Simulation summary

## amorphous Si3N4 with 4.3 NH2 and 4.3 NH per nm², reaction triazole → C2H2N3* + H* (by N-H scission, opening one of the surface's Si-N bonds; triazole = 1,2,4-triazole), 1.16 nm² cell, gas at 10 Pa
transition-state theory on HSE06-D3(BJ)//r2SCAN+rVV10 results
remark: r2SCAN+rVV10 missed its lab check on sticking probabilities; a lower path may exist; an unconfirmed saddle; its edge-sharing tetrahedra may be unusually reactive; one patch of a glass that a learned potential made; the product can fall back, so it assumes a further step that takes 1 s; the slab has a lower form; with estimated vibrations
log10 of net reaction events per site per second at 150 °C, disregarding competing reactions: -3.4
log10 of net reaction events per site per second at 250 °C, disregarding competing reactions: -5.3
log10 of net reaction events per site per second at 350 °C, disregarding competing reactions: -6.7
log10 of net reaction events per site per second at 450 °C, disregarding competing reactions: -7.6

## amorphous SiO2 surface with an OH density of 4.1 nm⁻², reaction [C4H7O2]* + MoO2Cl2 → Cl* + [C4H7O2]MoO2Cl at a full inhibitor layer of butanoic acid (bound by nPrCOOH + OH* → C4H7O2* + H2O; 3.4 per nm²), less one molecule per cell,, lateral cell area 1.45 nm², under 10 Pa of gas
transition-state theory on r2SCAN+rVV10 results
remark: not checked against measurements; from a constrained structure, not a true saddle; one patch of a glass that a learned potential made; the separated products may be too high; the slab has a lower form; with estimated vibrations
log10 of net reaction events per site per second at 250 °C, disregarding competing reactions: -8.5
log10 of net reaction events per site per second at 400 °C, disregarding competing reactions: -6.8
log10 of net reaction events per site per second at 550 °C, disregarding competing reactions: -5.7

## bare Ru(0001), reaction SiH2(NEt2)2 → SiH(NEt2)2* + H* (SiH2(NEt2)2 = bis(diethylamino)silane) at a full inhibitor layer of aniline (bound by aniline → C6H6N* + ½ H2; 1.9 per nm²), less one molecule per cell,, 1.57 nm² cell, gas at 10 Pa
transition-state theory on rev-vdW-DF2//r2SCAN+rVV10 results
remark: not checked against measurements; from a constrained structure, not a true saddle; with estimated vibrations
log10 of net reaction events per site per second at 150 °C, disregarding competing reactions: 4.3
log10 of net reaction events per site per second at 250 °C, disregarding competing reactions: 4.2
log10 of net reaction events per site per second at 350 °C, disregarding competing reactions: 4.2

## amorphous Al2O3 surface with an OH density of 7.2 nm⁻², reaction OctPO3H2 → C8H18O3P* + H* (by O-H scission; OctPO3H2 = octylphosphonic acid), lateral cell area 2.22 nm², under 10 Pa of gas
transition-state theory on ωB97M-V//r2SCAN+rVV10 results
remark: r2SCAN+rVV10 missed its lab check on sticking probabilities; includes a surface proton's move; one patch of a glass that a learned potential made; other bonds change too; the product can fall back, so it assumes a further step that takes 1 s; the slab has a lower form
log10 of net reaction events per site per second at 150 °C, disregarding competing reactions: -0.4
log10 of net reaction events per site per second at 250 °C, disregarding competing reactions: -0.2
log10 of net reaction events per site per second at 350 °C, disregarding competing reactions: 0.0
log10 of net reaction events per site per second at 450 °C, disregarding competing reactions: 0.1

## amorphous HfO2 surface with an OH density of 6.7 nm⁻², reaction O-H* + HfCp(NMe2)3 → O-Hf(C5H5)(NMe2)2* + HNMe2 (HfCp(NMe2)3 = (cyclopentadienyl)tris(dimethylamido)hafnium) at a full inhibitor layer of acetylacetone (enol) (bound by Hacac + OH* → C5H7O2* + H2O; 3.3 per nm²), less one molecule per cell,, lateral cell area 1.19 nm², under 10 Pa of gas
transition-state theory on HSE06-D3(BJ)//r2SCAN+rVV10 results
remark: not checked against measurements; a surface atom is drawn up, over an unknown barrier; an unconfirmed saddle; one patch of a glass that a learned potential made; with estimated vibrations
log10 of net reaction events per site per second at 150 °C, disregarding competing reactions: -14.6
log10 of net reaction events per site per second at 250 °C, disregarding competing reactions: -12.7
log10 of net reaction events per site per second at 350 °C, disregarding competing reactions: -11.4

## clean W(110), reaction HfCp(NMe2)3 → C11H22HfN3* + H* (by C-H scission; HfCp(NMe2)3 = (cyclopentadienyl)tris(dimethylamido)hafnium) at a full inhibitor layer of CF3COOH (bound by CF3COOH → C2OF3* + O* + ½ H2; 3.4 per nm²), lateral cell area 1.48 nm², under 10 Pa of gas
transition-state theory on optB88-vdW//r2SCAN+rVV10 results
remark: not checked against measurements; a product has no bond to the surface, and might desorb; assumes that the H is carried off; the adsorbed precursor is ionized, so this holds only at about one per cell; with estimated vibrations
log10 of net reaction events per site per second at 150 °C, disregarding competing reactions: 4.1
log10 of net reaction events per site per second at 250 °C, disregarding competing reactions: 4.1
log10 of net reaction events per site per second at 350 °C, disregarding competing reactions: 4.0